Computed values

According to rVV10, C10H8Br2Cl2N2Pd (P-1) (at a pressure of 2 GPa) has a lowest ω_opt(Γ) (< 0 if imaginary) of 46.66 1/cm.